Calculated properties

Calculations on an NbOI2-type monolayer of NbOClI (Cl and I on alternate bridges, with the metals paired across Cl) (uniform polarization reversal at fixed lattice) with PBEsol (remark: not checked against measurements) yield a barrier to ferroelectric switching of 3.13 meV per 8-atom cell.